stannite-type CuZn2InSe4 | derived from AMSET without the carriers' screening of phonons (r²SCAN's bands fitted to HSE06's, with spin-orbit coupling), and from the phonons' Boltzmann equation (r²SCAN+rVV10) | maximum p-type thermoelectric figure of merit at 600 K (κ_L scaled from 300 K) 0.218
Ag2In2Te3S (C2) | derived from AMSET without the carriers' screening of phonons (r²SCAN's bands fitted to HSE06's, with spin-orbit coupling), and from the phonons' Boltzmann equation (r²SCAN+rVV10) | maximum p-type thermoelectric figure of merit at 600 K (κ_L scaled from 300 K) 0.973
MgCdSi2P4 (I-4) | derived from AMSET without the carriers' screening of phonons (r²SCAN's bands fitted to HSE06's, with spin-orbit coupling), and from the phonons' Boltzmann equation (r²SCAN) | maximum p-type thermoelectric figure of merit at 600 K (κ_L scaled from 300 K) 0.229
stannite Cu2CdSiTe4 (I-42m) | derived from AMSET without the carriers' screening of phonons (r²SCAN's bands fitted to HSE06's, with spin-orbit coupling), and from the phonons' Boltzmann equation (r²SCAN) | maximum p-type thermoelectric figure of merit at 600 K (κ_L scaled from 300 K) 0.476
chalcopyrite cadmium silicon arsenide | derived from AMSET without the carriers' screening of phonons (r²SCAN's bands fitted to HSE06's, with spin-orbit coupling), and from the phonons' Boltzmann equation (r²SCAN+rVV10) | maximum p-type thermoelectric figure of merit at 600 K (κ_L scaled from 300 K) 0.311
CdZnTeSe (R3m) | derived from AMSET without the carriers' screening of phonons (r²SCAN's bands fitted to HSE06's, with spin-orbit coupling), and from the phonons' Boltzmann equation (r²SCAN+rVV10) | maximum p-type thermoelectric figure of merit at 600 K (κ_L scaled from 300 K) 0.152
Ga4SnSb2Te (I-42m) | derived from AMSET without the carriers' screening of phonons (r²SCAN's bands fitted to HSE06's, with spin-orbit coupling), and from the phonons' Boltzmann equation (r²SCAN+rVV10) | maximum p-type thermoelectric figure of merit at 600 K (κ_L scaled from 300 K) 0.309
BaPb3Te4 (R-3m), temperature: 600, bands: hse06, carriers: holes, doping: 19 | derived from AMSET without the carriers' screening of phonons (r²SCAN's bands fitted to HSE06's, with spin-orbit coupling), and from the phonons' Boltzmann equation (r²SCAN+rVV10) | maximum p-type thermoelectric figure of merit at 600 K (κ_L scaled from 300 K) 0.76
Na2ZnPtO4 (P2/m) | derived from AMSET without the carriers' screening of phonons (r²SCAN's bands fitted to HSE06's, with spin-orbit coupling), and from the phonons' Boltzmann equation (r²SCAN) | maximum p-type thermoelectric figure of merit at 600 K (κ_L scaled from 300 K) 0.051
CuMg2GaSe4 (I-42m) | derived from AMSET without the carriers' screening of phonons (r²SCAN's bands fitted to HSE06's, with spin-orbit coupling), and from the phonons' Boltzmann equation (r²SCAN) | maximum p-type thermoelectric figure of merit at 600 K (κ_L scaled from 300 K) 0.175
MgSn2O3 (Pnma) | derived from AMSET without the carriers' screening of phonons (r²SCAN's bands fitted to HSE06's, with spin-orbit coupling), and from the phonons' Boltzmann equation (r²SCAN) | maximum p-type thermoelectric figure of merit at 600 K (κ_L scaled from 300 K) 0.109
ordered Bi2Te2.5S0.5 (R-3m), temperature: 600, bands: hse06, carriers: holes, doping: 19 | derived from AMSET without the carriers' screening of phonons (r²SCAN's bands fitted to HSE06's, with spin-orbit coupling), and from the phonons' Boltzmann equation (r²SCAN+rVV10) | maximum p-type thermoelectric figure of merit at 600 K (κ_L scaled from 300 K) 0.49